Calculated properties

BiSb3SeTe5 [Cm], sheet, 2 layers; PBE+D3; conduction band minimum below the vacuum level: 4.4 eV
Ca2NBr [R-3m], (11-20) surface, 3.7 Å film; DFT-PBEsol; conduction band minimum below the vacuum level: 1.8 eV